Computed values

We ran DFT (r2SCAN) on an O atom (neighbours Ga at 1.80 Å (which has 4 O), Zn at 1.98 Å (4 O), In at 2.06 Å (3 O); 1.76 Å from the defect) at an O vacancy (charge +1; the missing O was bonded to 3 In and 1 Ga; nearest metals Ga at 2.2 Å, In at 2.3 Å, In at 2.4 Å, In at 2.8 Å and In at 3.0 Å) in InGaZnO4 in a low-density amorphous state at 5.53 g/cm³ (remark: a learned potential made the glass; this form is never the stable one in HSE06) and found that its s-projected atomic spin population (PAW sphere) is 0.004 electrons and its p spin population ρp inside the atom's PAW sphere is 0.063 electrons.